DFT results

Compound; Case; Theory; Remark; Result
HfCl4 bound to hydroxylated α-Al2O3(0001), areal density of bridging OH 15.3/nm²; coverage 0.73 per nm², intact; r2SCAN+rVV10; -; "shortest Hf(adsorbate)-O(surface) bond length 2.20 Å; shortest O-H···Cl hydrogen bond length, from surface H to acceptor Cl 2.19 Å; largest Δr(Hf–Cl) upon adsorption 0.243 Å"
clean (110) surface of tungsten; "C atom (bonded to H and 2 C, and to W of the surface; C-C 1.44 to 1.46 Å, C-surface W 2.51 Å) of intact adsorbed pyridine, coverage 0.88 per nm²"; r2SCAN+rVV10; -; "carbon–hydrogen bond length 1.09 Å; perpendicular height above the outermost heavy atom of the adsorbate-free substrate 2.2 Å"
NH adsorbed on bare Mo(110); coverage 0.89 per nm², intact; RPBE; -; shortest N(adsorbate)-Mo(surface) bond length 2.10 Å
(11-20)-cut slab of B4 (wurtzite, P63mc) AlN with 10 cationic layers and vacuum on both sides; with 1 HCl taken up on each face per 27 Å² cell; r2SCAN+rVV10; not checked against measurements; "cation layer 1–2 spacing (surface layer = 1, avg. of both sides) 1.466 Å; cation layer 2–3 spacing (surface layer = 1, avg. of both sides) 1.563 Å; cation layer 3–4 spacing (surface layer = 1, avg. of both sides) 1.551 Å; cation layer 4–5 spacing (surface layer = 1, avg. of both sides) 1.550 Å; cation layer 5–6 spacing (surface layer = 1, avg. of both sides) 1.553 Å"
electron-impact fragmentation of CrCl3 gas into the cation CrCl2⁺ and the atomic anion Cl⁻; -; B2GP-PLYP-D3(BJ)//ωB97X-D3(BJ); not checked against measurements; thermodynamic energy threshold E_thr at 0 K 9.01 eV
gaseous ZrCl2; -; PBE0-D3(BJ); a ground state's spin is unsure; "central-atom-to-ligand Zr-Cl distance 2.345 Å; intrinsic atomic orbital charge on the central Zr 0.81 e; QTAIM atomic charge q(Zr) at the central atom 1.37 e"
surface-hydroxylated m-HfO2(001) having 7.6 bridging hydroxyls (OH) per nm² and then taking up 1.9 HF/nm²; 1.05 nm² cell; HSE06//r2SCAN+rVV10; -; "vacuum-referenced valence-band maximum (VBM) of the slab -7.64 eV; absolute conduction band edge energy of the slab (vacuum scale) -1.73 eV"
amorphous InZnO_x (In/Zn = 1/5); "In atom (neighbours O at 2.09, 2.10, 2.11, 2.17 and 2.21 Å; nearest metal Zn at 2.93 Å; 4.61 Å from the defect) at interstitial H (charge 0; as H on metal; nearest metals Zn at 1.7 Å, Zn at 1.8 Å, Zn at 2.9 Å, Zn at 3.2 Å and Zn at 3.2 Å)"; HSE06 on r2SCAN geometries; "a learned potential made the glass; this form is never the stable one in HSE06"; "s contribution to the local spin moment in the PAW sphere -0.002 electrons; p component of the local spin magnetization in the PAW sphere 0.001 electrons; on-site d spin population (PAW sphere) 0.002 electrons"